Computed values

Q: What does HSE06 on r²SCAN+rVV10 geometries give for polar orthorhombic Pca2₁ Hf0.5Zr0.5O2 with an O vacancy at the 180° domain wall on (100) (with the tetragonal pattern reversed and the polar layers in register, cations ordered in planes that alternate along c, charge 0, defect at (0.25, 0.75, 0.25) of the non-polar parent's cell, 3-fold O site, one defect per 51 Å² of wall) (remark: not checked against measurements; the two domains differ here, though by symmetry they shouldn't; the wall doesn't stay at some places; the wall slides freely from some places)?
A: The defect–domain-wall binding energy (positive = attractive) is 0.300 eV.

Q: What does PBEsol on r²SCAN+rVV10 geometries give for a vacancy of O at the 180° domain wall on (100) in polar orthorhombic (Pca21) HfO2 (with the tetragonal pattern reversed and the polar layers in register, charge 0, defect at (0.25, 0.25, 0.25) of the non-polar parent's cell, 4-fold O site, one defect per 51 Å² of wall) (remark: not checked against measurements)?
A: The defect–domain-wall binding energy (positive = attractive) is 0.104 eV and the abs(ΔE) between the two domains is 0.000 eV.

Q: What does r²SCAN on r²SCAN+rVV10 geometries give for wurtzite AlN with Sc replacing Al at the 180° domain wall on (10-10) (zigzag IDB* model, biaxial basal strain Δa/a = +4%, one defect (q = 0) in each 94 Å² of wall) (remark: not checked against measurements)?
A: The defect–domain-wall binding energy (positive = attractive) is 0.159 eV and the abs(ΔE) between the two domains is 0.000 eV.

Task: estimate the LDA on r²SCAN+rVV10 geometries result for Ta substituting for Hf at the 180° domain wall on (010) in ferroelectric orthorhombic (Pca2_1) Hf0.5Zr0.5O2 (tetragonal mode flipped at the wall with zero polar-layer shift (local Pbca stacking), (001)-layered cations, defect charge +1, located at (0, 0, 0) of the nonpolar prototype cell, areal defect density 1/(53 Å²)) (remark: not checked against measurements; uncorrected for its images' field, which can attract the wall).
Answer: defect–domain-wall binding energy (positive = attractive) -0.004 eV and abs(ΔE) between the two domains 0.001 eV

Task: estimate the r²SCAN+rVV10 result for an Al vacancy at the 180° domain wall on (21-30) in wurtzite AlN (an IDB* broken by a kink at every 2.5 cells, which steps forward by shifting these kinks along, carrying one defect of charge -3 on every 82 Å² of wall) (remark: not checked against measurements; uncorrected for its images' field, which can attract the wall).
Answer: defect–domain-wall binding energy (positive = attractive) 0.611 eV and abs(ΔE) between the two domains 0.000 eV

Task: estimate the r²SCAN+rVV10 result for wurtzite AlN with Si replacing Al at the 180° domain wall on (10-10) (IDB* (zigzag) domain wall, total defect charge q = +1, one per 185 Å² of wall area) (remark: not checked against measurements; uncorrected for its images' field, which can attract the wall).
Answer: defect–domain-wall binding energy (positive = attractive) 0.097 eV and abs(ΔE) between the two domains 0.000 eV

Task: estimate the HSE06 on r²SCAN+rVV10 geometries result for wurtzite AlN with Mg replacing Al at the 180° domain wall on (21-30) (IDB* with kinks every 2½ cells, wall stepping by motion of these kinks, -2% biaxial strain perpendicular to the polar axis, charge state -1, one defect per 81 Å² of wall area) (remark: not checked against measurements; a deeper place may be missing; uncorrected for its images' field, which can attract the wall).
Answer: defect–domain-wall binding energy (positive = attractive) 0.048 eV

Q: What does r²SCAN on r²SCAN+rVV10 geometries give for Sn substituting for Nb at a (11-20)-oriented 180° domain wall in R3c LiNbO3 (Y wall, defect charge -1 e, site (0, 0, 0) of the paraelectric rhombohedral parent cell, A_wall = 82 Å² per defect) (remark: not checked against measurements; uncorrected for its images' field, which can attract the wall)?
A: The defect–domain-wall binding energy (positive = attractive) is 0.146 eV and the abs(ΔE) between the two domains is 0.000 eV.

Task: estimate the HSE06 on r²SCAN+rVV10 geometries result for wurtzite GaN with Ca replacing Ga at the 180° domain wall on (21-30) (an IDB* broken by a kink at every 2.5 cells, which steps forward by shifting these kinks along, carrying one defect of charge -1 on every 87 Å² of wall) (remark: not checked against measurements; uncorrected for its images' field, which can attract the wall).
Answer: defect–domain-wall binding energy (positive = attractive) 0.181 eV and abs(ΔE) between the two domains 0.000 eV

Task: estimate the PBEsol on r²SCAN+rVV10 geometries result for Al in place of Hf paired with a vacancy of O at the 180° domain wall on (010) in polar orthorhombic (Pca21) Hf0.5Zr0.5O2 (with the tetragonal pattern kept and the polar layers in register, cations ordered in planes that alternate along c, charge +1, defect at (0, 0, 0) and (-0.25, -0.25, 0.25) of the non-polar parent's cell, 3-fold O site, one defect per 53 Å² of wall) (remark: not checked against measurements; the wall slides freely from some places; uncorrected for its images' field, which can attract the wall).
Answer: defect–domain-wall binding energy (positive = attractive) 1.086 eV

Q: What does PBEsol on r²SCAN+rVV10 geometries give for the N-on-O substitutional defect at a head-to-tail 90° domain wall parallel to (011) in polar o-phase (Pca21) Hf0.5Zr0.5O2 (a twin that exchanges b and c, by the operation (a,c,b), cations ordered in planes that alternate along a, charge -1, defect at (0.25, 0.75, 0.75) of the non-polar parent's cell, 3-fold O site, one defect per 75 Å² of wall) (remark: not checked against measurements; the periodic cell distorts the wall's potential step; the wall slides freely from some places; uncorrected for its images' field, which can attract the wall)?
A: The defect–domain-wall binding energy (positive = attractive) is 0.114 eV.

Task: estimate the PBEsol on r²SCAN+rVV10 geometries result for (Al_Hf, V_O) defect pair at the 180° domain wall parallel to (010) in the polar orthorhombic Pca2₁ phase of HfO2 (Pbca-type DW (tetragonal-mode reversal, no polar-layer shift), charge state +1, complex at (0, 0, 0) and (0.25, -0.25, -0.25) of the nonpolar parent, 3-coordinate O site, 53 Å² of DW per complex) (remark: not checked against measurements; uncorrected for its images' field, which can attract the wall).
Answer: defect–domain-wall binding energy (positive = attractive) -0.016 eV and abs(ΔE) between the two domains 0.272 eV

Task: estimate the HSE06 on r²SCAN+rVV10 geometries result for wurtzite GaN with Mg replacing Ga at the 180° domain wall on (10-10) (IDB* (zigzag) domain wall, total defect charge q = -1, one per 99 Å² of wall area) (remark: not checked against measurements; uncorrected for its images' field, which can attract the wall).
Answer: defect–domain-wall binding energy (positive = attractive) 0.095 eV and abs(ΔE) between the two domains 0.000 eV

Q: What does PBEsol on r²SCAN+rVV10 geometries give for (Y_Hf, V_O) defect pair at the 180° domain wall parallel to (010) in the polar orthorhombic Pca2₁ phase of HfO2 (DW with no tetragonal-mode reversal or polar-layer shift, charge state +1, complex at (0, 0, 0) and (0.25, -0.25, 0.25) of the nonpolar parent, 3-coordinate O site, 53 Å² of DW per complex) (remark: not checked against measurements; the wall slides freely from some places; the wall is held partway through a step, so it depends on the defects' spacing; uncorrected for its images' field, which can attract the wall)?
A: The defect–domain-wall binding energy (positive = attractive) is 0.441 eV.

Q: What does PBEsol on r²SCAN+rVV10 geometries give for F in place of O at the 180° domain wall on (010) in polar orthorhombic (Pca21) HfO2 (with the tetragonal pattern kept and the polar layers in register, charge +1, defect at (0.25, 0.25, 0.25) of the non-polar parent's cell, 4-fold O site, one defect per 53 Å² of wall) (remark: not checked against measurements; uncorrected for its images' field, which can attract the wall)?
A: The defect–domain-wall binding energy (positive = attractive) is 0.504 eV and the abs(ΔE) between the two domains is 0.001 eV.

Task: estimate the r²SCAN on r²SCAN+rVV10 geometries result for Si in place of Zr at the 180° domain wall on (100) in polar orthorhombic (Pca21) ZrO2 (with the tetragonal pattern reversed and the polar layers in register, charge 0, defect at (0, 0, 0) of the non-polar parent's cell, one defect per 51 Å² of wall) (remark: not checked against measurements; the defect partly reverses its neighbours; the two domains differ here, though by symmetry they shouldn't; the wall slides freely from some places).
Answer: defect–domain-wall binding energy (positive = attractive) -0.093 eV

Q: What does r²SCAN on r²SCAN+rVV10 geometries give for (La_Hf, V_O) defect pair at the 180° domain wall parallel to (010) in the polar orthorhombic Pca2₁ phase of HfO2 (Pbca-type DW (tetragonal-mode reversal, no polar-layer shift), charge state +1, complex at (0, 0, 0) and (0.25, -0.25, 0.25) of the nonpolar parent, 3-coordinate O site, 53 Å² of DW per complex) (remark: not checked against measurements; the defect's form is only metastable; a lower form on the path isn't counted; uncorrected for its images' field, which can attract the wall)?
A: The defect–domain-wall binding energy (positive = attractive) is -0.040 eV.

Task: estimate the r²SCAN+rVV10 result for Fe in place of Ti paired with a vacancy of O at the head-to-tail 90° domain wall on (101) in tetragonal PbTiO3 (charge +1, defect at (0.5, 0.5, 0.5) and (0, 0.5, 0.5) of the non-polar parent's cell, one defect per 89 Å² of wall) (remark: not checked against measurements; the periodic cell distorts the wall's potential step; uncorrected for its images' field, which can attract the wall).
Answer: defect–domain-wall binding energy (positive = attractive) 0.120 eV and abs(ΔE) between the two domains 0.139 eV

Q: What does r²SCAN on r²SCAN+rVV10 geometries give for N substituting for O at the 180° domain wall on (010) in ferroelectric orthorhombic (Pca2_1) ZrO2 (Pbca-like wall, tetragonal distortion reversed, polar layers in registry, charge state -1, defect at (0.25, 0.25, 0.25) in the nonpolar parent cell, 4-fold coordinated O site, one defect per 54 Å² of wall area) (remark: not checked against measurements; uncorrected for its images' field, which can attract the wall)?
A: The defect–domain-wall binding energy (positive = attractive) is 0.014 eV and the abs(ΔE) between the two domains is 0.000 eV.